Computed values

parallel bilayer of GeI2 with its upper layer shifted 5/6 of the cell's long diagonal from AbC CaB stacking, AbC AbC at 1/3, with sites lettered bottom first and anions capitalized by r2SCAN+rVV10 (remark: not checked against measurements) => total energy relative to the AbC AbC-stacked bilayer 46.86 meV per unit cell, d_int (distance between the layers' facing atomic planes) 3.852 Å